[DFT-HSE06] fluorine interstitial defect in a-Ga-Zn-O, Ga/Zn = 1/5 (remark: a learned potential made the glass; not checked against measurements; a lower hop is often missed; one hop doesn't show how mobile it is): σ_site of the lowest single-jump barrier for F migration, charge -1 = 0.30 eV
[DD-PBE0] one H atom captured in an O vacancy in a-InWZnO_x (In:W:Zn = 3:1:2) (remark: a learned potential made the glass; not checked against measurements): std. dev. over sites of the lowest single-hop barrier, H from metal to hydroxyl, charge +1 = 0.22 eV, standard deviation of the minimum single-jump activation energy across sites (H hopping among metals, charge +1) = 0.39 eV